According to DFT (LDA), Ga2Te5 in Cmc21 (remark: doubtful: it includes the strain energy of another functional's geometry) has a heat of formation of -0.18 eV atom⁻¹.
According to DFT-r2SCAN, the As(S) defect (site 3 of 3) in a sheet of N2S3Cl2 (1 out of 15) has a total magnetic moment per cell of 1 Bohr magnetons and a maximum local spin moment of 0.148 Bohr magnetons.
According to DFT-HSE06, Cd substituting for Ga in LaCo4Ga in P-6m2 (1 in 6) (remark: doubtful: the cells may be in different spin or electronic states, so their differences needn't come from the stated change) has a DOS within ~0.4 eV of EF of 0.391 states/eV per atom, an electron spin polarization in an energy window around EF of -27.13 %, a total magnetic moment per cell of 37.07 Bohr magnetons and a maximum local spin moment of 1.913 Bohr magnetons.
At the DFT-r2SCAN level, Zn substituting for Cd (site 1 of 2) in Ba2Cd2Sb3 in C2/m (1 in 8) shows an a of 18.23 Å, a unit-cell parameter b of 4.851 Å, a unit-cell edge length c of 13.49 Å, an avg. dopant–NN distance (4 neighbors) of 2.835 Å and a volumetric strain based on volume per atom of -0.892 %.
According to N12-SX, a (11-20)-oriented surface of Y2RbCsSe4 in P-6m2 (t_film = 6.3 Å) has an IP of 4.27 eV.
At the DFT-r2SCAN level, SnPb2CaTe3S in Pm shows a heat of formation of -0.82 eV atom⁻¹.
According to mBEEF, the Pb(Sn) defect in SnIrNb6 in Pm-3 (1 out of 4) (remark: doubtful: it includes the strain energy of another functional's geometry) has a substitutional energy of 1.13 eV.
At the SevenNet-0 (machine-learned potential) level, the (110) surface of Ti4VGa5 in P4/mmm (3.9 Å film) shows a surface energy σ of 1.57 J/m^2.